We ran PBEsol on a vacancy on O's site in monoclinic ZrO2 (P21/c) (fourfold O site, charge +2) (remark: a lower structure may have been missed; this charge state may not be the stable one) and found that its shortest vacancy–O distance is 2.26 Å, its d(vacancy–O) for the 2nd nearest O is 2.31 Å, its shortest vacancy–Zr distance is 2.35 Å, its d(vacancy–Zr) for the 2nd nearest Zr is 2.37 Å, its distance of the 3rd through 4th nearest zirconium atoms from the vacant lattice site is 2.41 Å and its separation between the vacant lattice site and its 3rd nearest oxygen atom is 2.48 Å.